Relaxed structures from a DFT study of the C vacancy at the perfect screw dislocation in SiC (F-43m)

They can include metastable forms and reference structures, such as a clean host or a free molecule. Learned potentials proposed many of the starting structures, and made any amorphous part.

The defect in the dipole's cell (C287Si288), relaxed in r2SCAN:
575
Lattice="16.3671 -15.1168 1.5399 15.8743 15.1168 -1.5401 0 0 12.3218" pbc="T T T"
Si 23.144 7.868 -0.748
C 10.644 7.191 -0.564
C 21.354 7.272 -0.591
Si 10.646 5.307 -0.516
Si 12.424 7.833 -0.461
Si 19.549 10.423 -0.46
C 14.236 4.709 -0.38
C 19.579 4.755 -0.438
Si 16.011 5.357 -0.375
C 15.999 7.244 -0.409
Si 17.777 7.89 -0.439
C 12.419 9.719 -0.432
C 17.768 9.779 -0.398
Si 14.192 10.369 -0.363
Si 14.264 2.822 -0.271
C 14.173 12.255 -0.253
Si 15.936 12.913 -0.223
C 10.922 -0.389 0.049
Si 31.346 0.315 0.015
Si 23.097 0.409 -0.029
C 15.882 14.801 -0.029
Si 4.427 0.364 0.069
C 19.75 -2.85 0.311
Si 10.871 -2.277 0.296
C 4.382 2.243 0.301
Si 27.697 2.794 0.32
Si 21.532 -2.18 0.37
C 25.914 2.122 0.411
C 9.124 -2.99 0.523
Si 6.154 2.865 0.506
Si 9.086 -4.818 0.601
C 6.152 4.751 0.586
C 23.402 -5.348 0.671
Si 24.059 5.345 0.695
C 24.052 7.231 0.741
C 7.278 -5.364 0.84
Si 7.945 5.339 0.818
C 7.949 7.228 0.776
Si 25.186 -4.743 0.915
C 22.257 4.78 0.922
Si 9.741 7.829 0.932
C 25.166 -2.819 0.994
Si 22.256 2.919 0.998
Si 20.459 7.904 0.987
C 20.457 9.795 1.034
Si 5.421 -2.14 1.144
C 8.272 -0.462 1.121
C 9.807 2.146 1.076
C 11.554 4.687 1.069
Si 13.333 5.328 1.135
Si 18.684 5.38 1.111
C 13.323 7.215 1.097
C 18.677 7.268 1.084
Si 15.1 7.862 1.132
Si 11.518 10.346 1.095
C 3.649 -2.802 1.201
Si 26.955 -2.248 1.216
C 20.492 2.243 1.214
Si 11.577 2.799 1.18
C 16.909 4.735 1.174
C 15.089 9.749 1.169
Si 16.863 10.398 1.169
C 15.165 2.194 1.307
Si 16.932 2.847 1.282
C 16.836 12.285 1.282
C 26.854 -0.372 1.458
C 18.75 -0.305 1.534
Si 9.947 0.268 1.463
Si 15.225 0.307 1.511
Si 28.657 0.286 1.545
Si 20.484 0.35 1.452
C 5.32 -0.26 1.578
C 13.469 -0.34 1.561
Si 1.757 0.335 1.551
C 15.422 -12.91 1.746
Si 17.193 -12.278 1.775
Si 15.223 -7.181 1.769
C 17.078 -2.853 1.761
Si 13.508 -2.221 1.753
Si 18.841 -2.192 1.783
C 28.606 2.169 1.807
Si 3.487 2.862 1.848
C 17.2 -10.408 1.908
Si 13.59 -9.767 1.908
C 15.301 -5.317 1.883
Si 17.094 -4.748 1.875
C 11.747 -2.881 1.854
C 11.804 -10.431 1.973
Si 18.97 -9.762 1.965
C 13.498 -7.889 1.956
C 18.976 -7.885 1.994
C 20.701 -5.334 2.018
Si 11.75 -4.765 1.961
Si 8.179 -2.25 2.01
Si 9.965 -7.284 2.125
Si 20.733 -7.221 2.072
C 9.974 -5.405 2.123
Si 22.494 -4.702 2.148
C 22.501 -2.802 2.054
Si 7 0.443 2.107
C 7.058 2.307 2.099
Si 24.982 2.804 2.096
C 24.981 4.695 2.159
Si 23.148 7.878 2.334
Si 6.373 -4.698 2.444
C 8.863 4.698 2.432
C 26.106 -5.408 2.472
C 6.384 -2.797 2.539
Si 23.117 0.442 2.487
C 23.175 2.306 2.495
Si 8.863 2.805 2.497
Si 21.361 5.39 2.503
C 10.639 7.208 2.518
C 21.358 7.274 2.494
Si 24.3 -2.251 2.583
C 19.582 4.757 2.644
Si 10.648 5.318 2.565
Si 12.422 7.839 2.62
Si 17.776 7.888 2.641
C 12.412 9.726 2.649
Si 19.547 10.417 2.619
C 27.875 -2.886 2.74
C 14.233 4.704 2.7
Si 16.009 5.353 2.705
C 15.998 7.241 2.671
C 17.767 9.775 2.682
Si 14.188 10.372 2.718
Si 2.728 -2.178 2.808
Si 29.639 -2.232 2.843
C 12.482 2.165 2.784
C 17.831 2.22 2.842
Si 14.257 2.815 2.811
Si 19.597 2.871 2.752
C 14.164 12.26 2.829
Si 15.93 12.915 2.86
C 21.437 -0.262 3.017
C 29.595 -0.346 3.033
Si 12.532 0.285 3.049
Si 17.873 0.332 3.042
C 10.73 -0.372 3.135
C 2.633 -0.296 3.059
C 16.127 -0.328 3.077
Si 26.069 0.267 3.13
Si 31.348 0.314 3.079
Si 4.369 0.353 3.143
C 15.868 14.803 3.056
C 18.088 -12.899 3.295
Si 14.506 -12.29 3.318
C 16.228 -7.863 3.345
C 14.409 -2.854 3.307
Si 16.179 -2.216 3.27
C 14.481 -10.401 3.424
Si 16.258 -9.754 3.405
C 18.009 -5.348 3.442
Si 14.421 -4.736 3.422
C 19.766 -2.808 3.39
Si 10.829 -2.247 3.379
Si 21.539 -2.143 3.448
C 4.38 2.241 3.385
Si 27.699 2.799 3.412
C 19.852 -10.376 3.507
Si 12.644 -7.274 3.52
Si 18.02 -7.235 3.464
C 12.652 -5.391 3.488
Si 19.791 -4.701 3.509
C 24.392 -0.463 3.47
C 25.928 2.146 3.516
Si 10.896 -9.803 3.565
Si 21.623 -9.734 3.637
C 10.871 -7.921 3.621
C 21.621 -7.853 3.647
C 9.042 -2.818 3.601
Si 6.143 2.919 3.598
Si 9.058 -4.742 3.68
C 6.149 4.779 3.676
Si 23.407 -7.25 3.803
C 23.404 -5.366 3.752
Si 24.058 5.34 3.774
C 24.055 7.229 3.818
C 7.274 -5.346 3.923
Si 7.948 5.345 3.903
C 7.948 7.231 3.861
Si 25.215 -4.819 3.992
C 22.263 4.753 4.008
Si 9.74 7.831 4.032
C 25.248 -2.991 4.069
Si 22.269 2.866 4.088
C 11.55 4.677 4.149
Si 20.454 7.903 4.068
C 20.449 9.788 4.116
Si 5.423 -2.162 4.221
C 9.789 2.119 4.178
Si 13.331 5.324 4.215
Si 18.683 5.379 4.192
C 13.322 7.213 4.175
C 18.674 7.266 4.164
Si 15.1 7.861 4.211
C 15.09 9.749 4.247
Si 11.516 10.342 4.188
Si 16.865 10.4 4.248
C 3.65 -2.813 4.279
Si 26.998 -2.279 4.296
C 20.495 2.246 4.295
Si 11.568 2.785 4.268
C 16.908 4.734 4.254
C 15.165 2.191 4.384
Si 16.931 2.846 4.36
C 16.84 12.288 4.36
C 27.045 -0.39 4.543
Si 20.543 0.365 4.525
C 5.264 -0.297 4.633
C 13.469 -0.349 4.608
C 18.781 -0.291 4.612
Si 1.751 0.343 4.639
Si 15.222 0.303 4.573
Si 28.74 0.282 4.628
Si 6.982 0.414 4.622
Si 9.901 0.244 4.721
C 15.413 -12.915 4.822
Si 17.179 -12.26 4.846
C 17.084 -2.836 4.85
Si 13.508 -2.233 4.82
C 11.745 -2.89 4.912
Si 18.852 -2.176 4.865
C 28.622 2.167 4.888
Si 3.479 2.874 4.924
C 17.152 -10.367 4.952
Si 13.58 -9.785 4.994
Si 18.933 -9.737 5.021
C 13.563 -7.898 5.029
C 18.912 -7.852 5.04
Si 15.337 -7.25 4.96
C 15.331 -5.367 4.959
Si 11.753 -4.772 5.029
Si 17.11 -4.724 4.96
C 11.8 -10.429 5.063
Si 20.702 -7.219 5.141
C 20.696 -5.333 5.094
C 22.486 -2.825 5.112
C 24.385 -0.472 5.146
Si 9.972 -7.287 5.186
C 9.975 -5.407 5.172
Si 22.485 -4.713 5.22
C 7.05 2.237 5.155
Si 24.962 2.799 5.179
C 24.971 4.694 5.243
Si 8.171 -2.301 5.267
Si 23.145 7.869 5.412
Si 6.362 -4.711 5.532
Si 24.294 -2.301 5.486
C 8.858 4.69 5.509
C 26.103 -5.407 5.584
C 6.365 -2.824 5.641
C 8.265 -0.472 5.608
C 23.165 2.24 5.599
Si 8.844 2.797 5.574
Si 10.648 5.308 5.645
Si 21.358 5.393 5.575
C 10.646 7.191 5.597
C 21.354 7.272 5.57
C 19.58 4.756 5.723
Si 12.425 7.833 5.7
Si 17.777 7.89 5.722
C 12.42 9.718 5.73
Si 19.548 10.424 5.7
C 27.872 -2.892 5.844
Si 19.595 2.871 5.83
C 14.237 4.708 5.781
Si 16.011 5.356 5.785
C 15.999 7.244 5.752
C 17.768 9.779 5.763
Si 14.193 10.368 5.798
Si 2.734 -2.171 5.884
Si 29.636 -2.235 5.937
C 12.5 2.168 5.864
C 17.828 2.222 5.922
Si 14.265 2.821 5.89
C 14.174 12.255 5.909
Si 15.937 12.913 5.939
Si 26.024 0.243 6.032
C 2.664 -0.287 6.137
C 21.38 -0.293 6.121
C 29.595 -0.349 6.147
Si 12.616 0.284 6.125
Si 17.87 0.335 6.113
Si 23.101 0.416 6.131
C 15.884 14.8 6.132
C 10.922 -0.389 6.21
C 16.113 -0.324 6.156
Si 31.344 0.312 6.179
Si 4.427 0.365 6.226
C 18.075 -12.883 6.37
Si 14.512 -12.29 6.402
C 14.407 -2.863 6.384
Si 16.174 -2.21 6.352
C 14.482 -10.404 6.511
Si 16.256 -9.754 6.508
C 16.237 -7.868 6.541
C 18.011 -5.344 6.53
Si 14.431 -4.752 6.496
C 19.768 -2.814 6.473
Si 10.871 -2.276 6.458
Si 21.543 -2.161 6.531
C 4.384 2.243 6.453
Si 27.69 2.785 6.485
C 19.831 -10.357 6.57
Si 10.888 -9.802 6.648
Si 12.665 -7.278 6.593
Si 18.019 -7.23 6.57
C 12.652 -5.392 6.564
Si 19.792 -4.702 6.592
C 25.909 2.119 6.575
Si 21.611 -9.721 6.719
C 10.879 -7.911 6.696
C 21.603 -7.84 6.723
C 9.123 -2.99 6.685
Si 6.155 2.866 6.662
C 6.157 4.752 6.738
C 23.399 -5.347 6.832
Si 9.086 -4.817 6.761
Si 23.402 -7.239 6.882
Si 24.062 5.345 6.856
C 7.951 7.229 6.932
C 24.056 7.232 6.897
C 7.278 -5.364 7.001
Si 7.947 5.34 6.975
Si 25.185 -4.742 7.076
C 22.259 4.782 7.083
Si 9.742 7.831 7.091
Si 20.458 7.904 7.147
C 25.167 -2.818 7.154
C 9.808 2.146 7.237
Si 22.258 2.921 7.16
C 11.556 4.686 7.23
C 18.676 7.268 7.245
C 20.456 9.796 7.194
Si 5.421 -2.138 7.304
C 8.271 -0.461 7.282
Si 11.578 2.799 7.34
C 16.909 4.735 7.335
Si 13.334 5.328 7.296
Si 18.684 5.381 7.272
C 13.324 7.215 7.258
Si 15.1 7.862 7.293
C 15.089 9.749 7.33
Si 11.519 10.347 7.256
Si 16.864 10.398 7.33
C 3.649 -2.8 7.361
Si 26.956 -2.248 7.377
C 20.493 2.247 7.376
Si 16.931 2.847 7.443
C 16.837 12.285 7.443
C 15.166 2.192 7.468
C 26.855 -0.371 7.619
Si 9.947 0.268 7.624
Si 20.486 0.356 7.614
C 5.32 -0.258 7.736
C 13.471 -0.347 7.717
C 18.751 -0.297 7.697
Si 1.759 0.336 7.706
Si 15.225 0.305 7.672
Si 28.659 0.286 7.706
C 15.414 -12.916 7.909
Si 17.18 -12.26 7.934
C 17.08 -2.839 7.931
Si 13.513 -2.232 7.906
Si 18.847 -2.181 7.947
C 17.153 -10.367 8.047
Si 17.108 -4.725 8.047
C 11.748 -2.885 8.011
C 28.607 2.169 7.971
Si 3.489 2.866 7.994
C 11.794 -10.438 8.143
Si 13.577 -9.79 8.08
Si 18.934 -9.735 8.102
C 13.56 -7.902 8.122
C 18.913 -7.848 8.134
Si 15.336 -7.252 8.122
C 15.33 -5.37 8.053
Si 11.753 -4.768 8.115
Si 20.704 -7.211 8.229
C 20.702 -5.322 8.18
C 22.506 -2.796 8.216
Si 8.178 -2.249 8.17
Si 9.972 -7.285 8.277
C 9.976 -5.406 8.28
Si 22.496 -4.698 8.311
Si 7 0.444 8.266
C 7.059 2.308 8.257
Si 24.983 2.805 8.259
C 24.981 4.696 8.324
Si 23.146 7.878 8.491
C 26.107 -5.406 8.633
Si 6.372 -4.697 8.604
Si 23.119 0.442 8.649
C 8.865 4.698 8.59
C 6.383 -2.795 8.699
Si 24.302 -2.248 8.744
C 23.176 2.306 8.658
Si 8.863 2.806 8.656
Si 10.649 5.318 8.725
Si 21.36 5.391 8.664
C 10.641 7.208 8.677
C 21.356 7.274 8.653
C 19.581 4.758 8.805
C 15.998 7.241 8.832
Si 12.423 7.84 8.78
Si 17.776 7.888 8.802
C 12.413 9.727 8.81
C 17.767 9.775 8.843
Si 19.546 10.418 8.78
C 27.877 -2.883 8.901
C 12.482 2.163 8.943
Si 19.596 2.872 8.913
C 14.233 4.703 8.861
Si 16.009 5.353 8.866
Si 14.189 10.372 8.879
Si 2.729 -2.177 8.967
Si 29.642 -2.23 9.005
C 17.83 2.222 9.004
Si 14.257 2.815 8.971
C 14.165 12.261 8.99
Si 15.931 12.914 9.021
C 2.634 -0.295 9.216
C 16.126 -0.325 9.242
C 21.438 -0.261 9.178
C 29.6 -0.342 9.195
Si 12.532 0.283 9.206
Si 17.872 0.334 9.205
Si 31.352 0.315 9.241
C 15.871 14.801 9.217
C 10.729 -0.373 9.294
Si 26.073 0.272 9.291
Si 4.369 0.356 9.301
C 18.089 -12.898 9.442
Si 16.177 -2.213 9.436
Si 14.508 -12.292 9.484
C 14.408 -2.855 9.461
Si 10.829 -2.249 9.535
C 4.38 2.245 9.538
C 14.483 -10.403 9.599
C 19.857 -10.372 9.631
Si 16.26 -9.754 9.613
C 12.65 -5.393 9.64
C 18.008 -5.346 9.617
Si 14.419 -4.737 9.571
C 19.767 -2.807 9.553
Si 21.54 -2.142 9.61
C 24.396 -0.46 9.633
Si 27.706 2.808 9.576
Si 10.896 -9.803 9.731
C 16.228 -7.864 9.737
Si 12.643 -7.275 9.664
Si 18.021 -7.234 9.675
Si 19.79 -4.7 9.676
C 25.933 2.15 9.678
Si 21.627 -9.731 9.782
C 10.869 -7.921 9.772
C 21.625 -7.851 9.791
Si 9.056 -4.742 9.837
C 9.041 -2.818 9.759
Si 6.143 2.921 9.754
C 6.15 4.781 9.829
C 23.406 -5.364 9.913
Si 24.054 5.339 9.934
Si 23.41 -7.248 9.956
C 7.952 7.232 10.017
C 24.048 7.228 9.973
C 7.273 -5.346 10.081
Si 7.949 5.346 10.059
Si 25.217 -4.816 10.153
C 25.251 -2.987 10.231
C 22.261 4.751 10.169
Si 9.742 7.831 10.19
Si 20.454 7.903 10.228
C 9.788 2.119 10.339
Si 22.267 2.864 10.25
C 11.549 4.677 10.31
C 13.321 7.213 10.336
C 18.674 7.266 10.326
C 20.449 9.788 10.277
Si 11.517 10.344 10.348
C 3.649 -2.812 10.44
Si 5.423 -2.16 10.382
Si 11.568 2.784 10.428
C 16.908 4.734 10.415
Si 13.33 5.324 10.376
Si 18.682 5.38 10.353
Si 15.1 7.861 10.372
C 15.09 9.749 10.408
Si 16.865 10.399 10.409
Si 27.002 -2.272 10.458
C 15.164 2.193 10.545
C 20.494 2.243 10.456
Si 16.93 2.847 10.522
C 16.84 12.288 10.521
C 27.054 -0.377 10.705
Si 15.22 0.306 10.734
Si 20.54 0.36 10.686
C 5.262 -0.294 10.794
C 13.467 -0.345 10.765
C 18.778 -0.297 10.774
Si 1.756 0.335 10.801
Si 28.752 0.299 10.789
Si 6.981 0.416 10.783
Si 9.901 0.243 10.881
C 15.426 -12.91 10.984
Si 17.199 -12.28 11.004
C 17.08 -2.848 11.019
Si 13.504 -2.226 10.973
Si 18.845 -2.185 11.029
C 28.651 2.199 11.048
C 17.208 -10.405 11.094
C 15.299 -5.322 11.13
Si 17.093 -4.745 11.133
C 11.742 -2.889 11.068
Si 3.486 2.866 11.086
C 11.809 -10.423 11.232
Si 13.591 -9.765 11.165
Si 18.974 -9.758 11.158
C 13.496 -7.891 11.196
C 18.978 -7.879 11.175
Si 11.747 -4.77 11.184
Si 9.961 -7.287 11.339
Si 15.223 -7.183 11.314
Si 20.731 -7.224 11.298
C 9.97 -5.407 11.329
C 20.697 -5.342 11.256
C 22.486 -2.828 11.274
C 24.388 -0.472 11.308
C 7.047 2.239 11.316
Si 24.961 2.798 11.34
Si 22.486 -4.715 11.384
Si 8.171 -2.301 11.427
C 24.967 4.692 11.404
Si 24.294 -2.302 11.648
C 26.105 -5.405 11.745
Si 6.362 -4.711 11.693
Si 8.843 2.798 11.735
C 8.855 4.691 11.67
Si 21.357 5.392 11.735
C 6.365 -2.823 11.802
C 8.264 -0.472 11.768
C 23.163 2.235 11.76
C 27.872 -2.889 12.005
Si 2.734 -2.173 12.047
C 12.499 2.168 12.026
Si 19.594 2.87 11.991
Si 29.636 -2.232 12.097
C 17.828 2.221 12.083
Si 26.026 0.247 12.194
C 2.664 -0.29 12.303
C 16.111 -0.322 12.316
C 21.374 -0.307 12.282
C 29.596 -0.344 12.307
Si 12.615 0.285 12.286
Si 17.869 0.333 12.274
C 18.086 -12.899 12.533
C 14.392 -2.832 12.544
Si 16.17 -2.208 12.512
Si 14.555 -12.245 12.561
C 19.846 -10.366 12.731
C 14.572 -10.31 12.67
Si 16.465 -9.699 12.668
Si 18.06 -7.438 12.732
C 17.957 -5.459 12.692
C 12.637 -5.383 12.725
Si 14.405 -4.704 12.657
Si 10.883 -9.8 12.809
Si 12.608 -7.272 12.754
Si 19.767 -4.756 12.754
Si 21.622 -9.725 12.88
C 10.842 -7.909 12.858
C 21.624 -7.843 12.883
Si 23.412 -7.241 13.042
